DFT results

When CoBiSrSbO6 (Pc) is calculated with r²SCAN+U, the formation energy from the elements is -1.91 eV atom⁻¹.